r2SCAN run on DyPdCd2 (010) surface (Cmcm) finished: surface energy = 1.10 J/m²
r2SCAN+rVV10 run on ordered GaSb0.25As0.75 (310) surface (P-43m) finished: surface energy = 0.90 J/m²
r2SCAN+rVV10 run on diammonium hexachloroplatinate (553) surface (Fm-3m) (remark: perhaps lowered by a distortion) finished: surface energy = 0.21 J/m²
r2SCAN run on W3Ge4 (112) surface (I4/mmm) finished: surface energy = 1.83 J/m²
r2SCAN run on K2Zn3O4 (010) surface (C2/c) finished: surface energy = 0.56 J/m²
r2SCAN+rVV10 run on La2Ni2Ir (013) surface (Immm), spin-paired calculation finished: surface energy = 1.36 J/m²
PBEsol run on Ta5Au (131) surface (Cmmm) finished: surface energy = 2.52 J/m²
r2SCAN run on NdMgCu4 (111) surface (F-43m) finished: surface energy = 1.30 J/m²
r2SCAN run on Cs12MnIr3F28 (010) surface (Immm) finished: surface energy = 0.22 J/m²
r2SCAN+rVV10 run on RuAl3 (001) surface (P4_2/mnm) (remark: may be polar) finished: surface energy = 2.13 J/m²
r2SCAN run on Co2Ni5 (51-1) surface (C2/c) finished: surface energy = 2.36 J/m²
r2SCAN run on HfWSi (P-62m), (30-31) surface finished: surface energy = 2.63 J/m²
r2SCAN run on Y18AgCu5Si6S42 (10-11) surface (R3) finished: surface energy = 0.72 J/m²
r2SCAN run on Sr16WSi7O32 (100) surface (P1) finished: surface energy = 0.84 J/m²
r2SCAN run on Mg4Ag2Ga5 (102) surface (P2/m) finished: surface energy = 0.85 J/m²
r2SCAN run on ordered Ta0.125Nb0.875 (103) surface (I4/mmm) finished: surface energy = 2.56 J/m²
r2SCAN+rVV10 run on Pb2AuI7 (100) surface (P-1) finished: surface energy = 0.21 J/m²
r2SCAN+rVV10 run on Sr3Zn4Ge4 (114) surface (Immm) finished: surface energy = 0.94 J/m²
r2SCAN run on Ba2O (001) surface (P4/nmm) finished: surface energy = 0.19 J/m²
r2SCAN run on WNiSi (111) surface (Pnma), spin-paired calculation finished: surface energy = 2.57 J/m²
r2SCAN+rVV10 run on BiInTe (001) surface (Pnma) finished: surface energy = 0.40 J/m²
r2SCAN+rVV10 run on K2Sn2Se5 (010) surface (C2/c) finished: surface energy = 0.28 J/m²
r2SCAN run on barium metatantalate (013) surface (Pmc2_1) finished: surface energy = 1.13 J/m²
r2SCAN+rVV10 run on Sc2Ge (Pnma), (013) surface finished: surface energy = 1.52 J/m²